Calculated properties

crystal	system	method	remark	result
amorphous In-Zn oxide (In:Zn = 1:1)	O atom (bonded to 3 In and 1 Zn; 3.70 Å from the defect) at an O vacancy (charge +2; the missing O was bonded to 1 In and 2 Zn; nearest metals Zn at 2.1 Å, Zn at 2.1 Å, In at 2.5 Å, In at 3.4 Å and Zn at 3.5 Å)	HSE06 on r²SCAN geometries	such values missed their lab check; a learned potential made the glass	oxygen-17 quadrupolar coupling C_Q 3.37 MHz
amorphous mixed oxide of indium, gallium and zinc in the atomic proportions 2:1:3	O atom (bonded to 2 In, 1 Ga and 1 Zn; 2.35 Å from the defect) at interstitial H (charge -1; as a hydroxyl; nearest metals In at 2.5 Å, In at 2.5 Å, Zn at 2.9 Å, In at 2.9 Å and Zn at 3.0 Å)	HSE06 on r²SCAN geometries	such values missed their lab check; a learned potential made the glass; metals trap two of the electrons, and in HSE06 such forms are almost never as stable as charge +1; includes a lasting rearrangement of the glass; the sign means little, as η is near 1	oxygen-17 quadrupolar coupling C_Q -2.68 MHz
amorphous Ga-Zn oxide (Ga:Zn = 2:1)	O atom (bonded to 2 Ga and 1 Zn; 3.82 Å from the defect) at an O vacancy holding two H (charge +2; as one H on metal and a hydroxyl; the missing O was bonded to 2 Ga and 1 Zn; nearest metals Ga at 1.7 Å, Zn at 2.0 Å, Ga at 2.5 Å, Zn at 2.9 Å and Ga at 3.1 Å)	HSE06 on r²SCAN geometries	such values missed their lab check; a learned potential made the glass; includes a lasting rearrangement of the glass	oxygen-17 quadrupolar coupling C_Q 3.47 MHz
am-Ga2O3	O atom (bonded to 3 Ga; 3.64 Å from the defect) at interstitial H (charge +1; as a hydroxyl; nearest metals Ga at 2.4 Å, Ga at 2.4 Å, Ga at 2.8 Å, Ga at 3.0 Å and Ga at 3.3 Å)	LAK on r²SCAN geometries	such values missed their lab check; a learned potential made the glass	oxygen-17 quadrupolar coupling C_Q 6.39 MHz
indium gallium oxide (amorphous, 1 In per 5 Ga)	O atom (bonded to 3 Ga; 3.06 Å from the defect) at an O vacancy holding one H (charge +1; as H on metal; the missing O was bonded to 3 Ga; nearest metals Ga at 1.9 Å, Ga at 2.1 Å, Ga at 2.4 Å, Ga at 3.4 Å and Ga at 3.6 Å)	LAK on r²SCAN geometries	such values missed their lab check; a learned potential made the glass; includes a lasting rearrangement of the glass	oxygen-17 quadrupolar coupling C_Q 6.08 MHz
amorphous mixed oxide of indium, gallium and zinc in the atomic proportions 1:4:1	O atom (bonded to 3 Ga at 1.88 to 1.90 Å), pristine, quenched model 6	r2SCAN	such values missed their lab check; a learned potential made the glass	oxygen-17 quadrupolar coupling C_Q 6.22 MHz; ηQ 0.30
amorphous mixed oxide of indium, gallium and zinc in the atomic proportions 1:3:6	O atom (bonded to 1 In and 3 Zn at 1.95 to 2.16 Å), pristine, quenched model 5	r2SCAN	such values missed their lab check; a learned potential made the glass	oxygen-17 quadrupolar coupling C_Q 2.07 MHz; ηQ 0.73
amorphous mixed oxide of indium, gallium and zinc in the atomic proportions 3:2:1	O atom (bonded to 2 In and 1 Ga at 1.83 to 2.22 Å), pristine, quenched model 6	HSE06 on r²SCAN geometries	such values missed their lab check; a learned potential made the glass	oxygen-17 quadrupolar coupling C_Q 5.29 MHz
indium zinc oxide (amorphous, 1 In per 3 Zn)	O atom (bonded to 1 In and 3 Zn; 3.35 Å from the defect) (the higher in coupling of 2 such) at an O vacancy holding one H (charge -1; as H on metal; the missing O was bonded to 1 In and 3 Zn; nearest metals Zn at 1.5 Å, Zn at 1.9 Å, In at 2.2 Å, Zn at 2.7 Å and Zn at 2.9 Å)	r2SCAN	such values missed their lab check; a learned potential made the glass; it may ionize in a larger cell; metals trap two of the electrons, and in HSE06 such forms are almost never as stable as charge +1	oxygen-17 quadrupolar coupling C_Q -2.49 MHz; ηQ 0.55
gallium zinc oxide (amorphous, 1 Ga per 2 Zn)	O atom (bonded to 1 Ga and 3 Zn; 3.89 Å from the defect) at an O vacancy (charge 0; the missing O was bonded to 2 Ga and 1 Zn; nearest metals Zn at 1.5 Å, Ga at 1.9 Å, Ga at 2.4 Å, Zn at 3.2 Å and Zn at 3.4 Å)	LAK on r²SCAN geometries	such values missed their lab check; a learned potential made the glass; the sign means little, as η is near 1	oxygen-17 quadrupolar coupling C_Q -1.85 MHz
am-In2O3	O atom (bonded to 4 In; 3.04 Å from the defect) at an O vacancy (charge +2; the missing O was bonded to 3 In; nearest metals In at 2.3 Å, In at 2.3 Å, In at 2.6 Å, In at 3.0 Å and In at 3.5 Å)	r2SCAN	such values missed their lab check; a learned potential made the glass; includes a lasting rearrangement of the glass	oxygen-17 quadrupolar coupling C_Q 2.22 MHz; ηQ 0.89
indium gallium oxide (amorphous, 1 In per 1 Ga)	O atom (bonded to 1 In and 2 Ga at 1.84 to 2.20 Å), pristine, quenched model 6	HSE06 on r²SCAN geometries	such values missed their lab check; a learned potential made the glass	oxygen-17 quadrupolar coupling C_Q -6.19 MHz
indium zinc oxide (amorphous, 2 In per 1 Zn)	O atom (bonded to 4 In; to 3 In without the defect; 2.63 Å from the defect) at an O vacancy holding two H (charge +2; as one H on metal and a hydroxyl; the missing O was bonded to 3 In and 1 Zn; nearest metals In at 2.1 Å, In at 2.1 Å, In at 2.6 Å, Zn at 2.9 Å and In at 3.2 Å)	r2SCAN	such values missed their lab check; a learned potential made the glass	oxygen-17 quadrupolar coupling C_Q 3.70 MHz; ηQ 0.67
amorphous mixed oxide of indium, gallium and zinc in the atomic proportions 2:3:1	O atom (bonded to 3 Ga; 2.83 Å from the defect) at an O vacancy with one H 3.9 Å away (charge -1; as H on metal; the missing O was bonded to 1 In, 2 Ga and 1 Zn; the metals nearest to the vacant site are Zn at 1.5 Å, Ga at 1.8 Å, Ga at 2.1 Å, Zn at 2.6 Å and In at 3.6 Å)	r2SCAN	such values missed their lab check; a learned potential made the glass; metals trap two of the electrons, and in HSE06 such forms are almost never as stable as charge +1	oxygen-17 quadrupolar coupling C_Q 5.11 MHz; ηQ 0.78
gallium zinc oxide (amorphous, 5 Ga per 1 Zn)	O atom (bonded to 2 Ga and 1 Zn; 3.94 Å from the defect) at interstitial H (charge -1; as a hydroxyl; nearest metals Ga at 2.4 Å, Ga at 2.6 Å, Ga at 2.7 Å, Zn at 3.0 Å and Ga at 3.2 Å)	LAK on r²SCAN geometries	such values missed their lab check; a learned potential made the glass; metals trap two of the electrons	oxygen-17 quadrupolar coupling C_Q 4.01 MHz
gallium zinc oxide (amorphous, 1 Ga per 1 Zn)	O atom (bonded to 1 Ga and 3 Zn; 3.98 Å from the defect) at an O vacancy (charge 0; the missing O was bonded to 1 Ga and 2 Zn; nearest metals Ga at 1.5 Å, Zn at 1.8 Å, Zn at 2.1 Å, Ga at 2.8 Å and Ga at 3.3 Å)	HSE06 on r²SCAN geometries	such values missed their lab check; a learned potential made the glass	oxygen-17 quadrupolar coupling C_Q 2.40 MHz